Simulation summary

[phonons alone in PBEsol, with the spins held in order, at 300 K] tetragonal KMn2Bi2 (I4/mmm, #139): phonon-limited resistivity at 300 K = 223.87 μΩ cm, phonon-limited mean free path of electrons at 300 K = 3.8 nm
[r2SCAN meta-GGA] rhombohedral Ba4PbBi2SbO12 (R-3, #148): least plasma energy over polarisations = 2.14 eV, ratio of the second-greatest to the greatest of the three principal plasma energies = 1, share of sunlight that a flat surface absorbs = 78 %, transmittance of daylight through a film 200 nm thick = 1 %, plasmonic quality −ε1/ε2 at 555 nm = 0.00, reflectance at 555 nm = 28 %
[r2SCAN+rVV10] orthorhombic LiMg2Ga2AlTe5 (Cmcm, #63): energy of formation = -0.69 eV per atom
[HSEsol] orthorhombic LaSb3Te7Se2 (C2221, #20): calculated band gap = 1.16 eV
[r2SCAN meta-GGA] trigonal Mg2BeTa6O11 (P3m1, #156): energy of formation = -2.61 eV per atom
[r2SCAN meta-GGA] rhombohedral ZrNb3O6 (R-3, #148): calculated band gap = 1.22 eV
[r2SCAN meta-GGA] rhombohedral LaThSbS (R3m, #160): volume = 28.9 Å³ per atom
[r2SCAN+rVV10] tetragonal SnTe3 (P4/mmm, #123), (111) facet: surface energy = 0.35 J/m²
[spin-polarised G0W0 from r2SCAN] cubic Mg3VO4 (Pm-3m, #221), start: r²SCAN: margin from the conduction edge up to the lowest empty d level by G0W0 from r2SCAN = 1.85 eV
[HSE06 hybrid DFT] monoclinic Pt2SnO6 (Pm, #6), temperature: 300: lattice thermal conductivity along c at 300 K by the Boltzmann equation in HSE06 = 8.00 W/(m K)
[r2SCAN+D4] Nb2Si2P5 (R3m): shear modulus = 41 GPa, Young's modulus = 99 GPa
[r2SCAN meta-GGA] tetragonal CuZn2GaTe4 (I-42m, #121): density = 5.76 g/cm³, energy above competing phases = 5 meV/atom, cohesive energy = 2.79 eV/atom
[r2SCAN meta-GGA] MgCd2ZnAs4 (P21): density = 5.69 g/cm³, energy above competing phases = 69 meV/atom, cohesive energy = 2.36 eV/atom
[r2SCAN meta-GGA] monoclinic Ag2CdSnSe4 (Pc, #7): lattice thermal conductivity in its best direction at 300 K by the Boltzmann equation in r2SCAN = 0.60 W/(m K)
[r2SCAN fit to orders, Monte Carlo] EuTa2O6 (Pnma), transition: Néel: Néel temperature by the fit to orders = 9.0 K
[r2SCAN+rVV10] tetragonal CsZnPbSb (I4/mmm, #139): net moment = 0.00 μB per atom